- (111) γ-surface point halfway along 1/6[11-2] in a random fcc Al0.833Ag0.167 alloy, solute atoms not allowed to segregate: PBEsol on r2SCAN geometries (remark: not checked against measurements) γ_GSF 167 mJ/m²
- (111) γ-surface point halfway along 1/6[11-2] in a random fcc Cu0.75Zn0.25 alloy, solute atoms not allowed to segregate: PBEsol on r2SCAN geometries (remark: not checked against measurements) γ_GSF 147 mJ/m²
- halfway point of the 1/2[1-11](110) slip path in a random bcc Mo0.917Nb0.083 alloy, solute atoms not allowed to segregate: PBEsol on r2SCAN geometries (remark: not checked against measurements) γ_GSF 1547 mJ/m²
- W (Im-3m, #229), generalized stacking fault at half the 1/2[1-11] slip vector on (110), short supercell: PBEsol on r2SCAN geometries (remark: not checked against measurements) generalised stacking fault energy (GSFE) 1829 mJ/m²
- (111) γ-surface point halfway along 1/6[11-2] in a random fcc Cu0.917Pd0.083 alloy, solute atoms not allowed to segregate: PBEsol on r2SCAN geometries (remark: not checked against measurements) γ_GSF 187 mJ/m²
- (111) γ-surface point halfway along 1/6[11-2] in a random fcc Cu0.5Pt0.5 alloy, solute atoms not allowed to segregate: r2SCAN (remark: not checked against measurements) γ_GSF 227 mJ/m²
- (111) γ-surface point halfway along 1/6[11-2] in a random fcc Ag0.75Mg0.25 alloy, solute atoms not allowed to segregate: r2SCAN (remark: not checked against measurements) γ_GSF 90.3 mJ/m²
- (111) γ-surface point halfway along 1/6[11-2] in a random fcc Ir0.833Ru0.167 alloy, solute atoms not allowed to segregate: PBEsol on r2SCAN geometries (remark: not checked against measurements) γ_GSF 761 mJ/m²
- the midpoint of the slip by 1/6[11-2] on (111) in a random fcc Ag0.833Zn0.167 alloy, without segregation: r2SCAN (remark: not checked against measurements) γ_GSF 88.8 mJ/m²
- halfway point of the 1/2[1-11](110) slip path in a random bcc W0.25Mo0.75 alloy, solute atoms not allowed to segregate: RPBE on r2SCAN geometries (remark: not checked against measurements) γ_GSF 1465 mJ/m²
- halfway point of the 1/2[1-11](110) slip path in a random bcc W0.75Re0.25 alloy, solute atoms not allowed to segregate: RPBE on r2SCAN geometries (remark: not checked against measurements) γ_GSF 1283 mJ/m²